With PBEsol ΔSCF on r2SCAN+rVV10 geometries, we obtain for a surface Mg atom (bonded to 5 O, and to N of the adsorbate; level with the adsorbate-free surface's top heavy atom) beside intact adsorbed aniline on pristine MgO (100) facet (adsorbate coverage of 0.71 per nm²) (remark: its calibration, in a metal, may not carry over) a core-level Mg 2p3/2 binding energy (from the vacuum level of the adsorbate-free surface, calibrated to one measured line) of 53.41 eV.